Simulation summary

Crystal & Symmetry & Method & Result \\
\hline
rhombohedral Al$_2$Ir$_3$Zr$_2$ & R$\bar{3}$m, rhombohedral & PBEsol & elastic constant C33 268.0 GPa; elastic constant C44 39.64 GPa; Poisson's ratio (Hill average) 0.370; longitudinal speed of sound in a polycrystal 4.757 km/s; transverse speed of sound in a polycrystal 2.164 km/s; elastic Debye temperature 281.4 K \\
tetragonal C$_4$HfMo$_2$V & P4/mmm, tetragonal & PBEsol & elastic constant C33 679.3 GPa; elastic constant C44 166.4 GPa; Poisson's ratio (Hill average) 0.241; longitudinal speed of sound in a polycrystal 7.846 km/s; transverse speed of sound in a polycrystal 4.585 km/s; elastic Debye temperature 695.7 K \\
CuZn2AlTe4 & I-42m & PBEsol & elastic constant C33 75.11 GPa; elastic constant C44 33.48 GPa; Poisson's ratio (Hill average) 0.299; longitudinal speed of sound in a polycrystal 3.961 km/s; transverse speed of sound in a polycrystal 2.119 km/s; elastic Debye temperature 233.8 K \\
trigonal AlAs$_2$Ga$_5$Sb$_4$ & P3m1, trigonal & PBEsol & elastic constant C33 109.8 GPa; elastic constant C44 27.47 GPa; Poisson's ratio (Hill average) 0.269; Vickers hardness (empirical estimate) 4.391 GPa; longitudinal speed of sound in a polycrystal 4.215 km/s; transverse speed of sound in a polycrystal 2.369 km/s \\
tetragonal BiCo$_2$GaNb$_2$ & I$\bar{4}$2d, tetragonal & PBEsol & elastic constant C33 293.7 GPa; elastic constant C44 70.92 GPa; highest zone-centre vibration of the computed cell 288.1 cm⁻¹; Poisson's ratio (Hill average) 0.291; longitudinal speed of sound in a polycrystal 5.329 km/s; transverse speed of sound in a polycrystal 2.895 km/s \\
Ge4PbC3 & P3m1 & GFN1-xTB (tight binding) & elastic constant C33 251.6 GPa; elastic constant C44 32.94 GPa; Poisson's ratio (Hill average) 0.317; longitudinal speed of sound in a polycrystal 4.904 km/s; transverse speed of sound in a polycrystal 2.538 km/s; elastic Debye temperature 329.9 K \\
tetragonal SSiY$_2$ & I4$_1$/amd, tetragonal & PBEsol & elastic constant C33 201.2 GPa; elastic constant C44 33.77 GPa; Poisson's ratio (Hill average) 0.238; longitudinal speed of sound in a polycrystal 5.853 km/s; transverse speed of sound in a polycrystal 3.432 km/s; elastic Debye temperature 402.8 K \\
trigonal As$_2$Ca$_3$ & P$\bar{3}$m1, trigonal & PBEsol & elastic constant C33 27.76 GPa; elastic constant C44 35.10 GPa; Poisson's ratio (Hill average) 0.300; longitudinal speed of sound in a polycrystal 4.018 km/s; transverse speed of sound in a polycrystal 2.149 km/s; elastic Debye temperature 237.8 K \\
Ni2Ga2Sn & P-3m1 & HSE06 & elastic constant C33 245.8 GPa; elastic constant C44 49.84 GPa; Poisson's ratio (Hill average) 0.324; longitudinal speed of sound in a polycrystal 4.814 km/s; transverse speed of sound in a polycrystal 2.455 km/s; elastic Debye temperature 330.8 K \\
PtSi4C4Sn & P3m1 & r2SCAN & elastic constant C33 492.8 GPa; elastic constant C44 25.37 GPa; Poisson's ratio (Hill average) 0.326 \\
Zr2N2O & I4/mmm & PBEsol & elastic constant C33 273.3 GPa; elastic constant C44 17.61 GPa; Poisson's ratio (Hill average) 0.385; longitudinal speed of sound in a polycrystal 6.967 km/s; transverse speed of sound in a polycrystal 3.010 km/s; elastic Debye temperature 389.9 K \\
tetragonal LaMgNS & P4/mmm, tetragonal & PBEsol & elastic constant C33 154.6 GPa; elastic constant C44 42.36 GPa; Poisson's ratio (Hill average) 0.256; longitudinal speed of sound in a polycrystal 6.105 km/s; transverse speed of sound in a polycrystal 3.497 km/s; elastic Debye temperature 436.3 K \\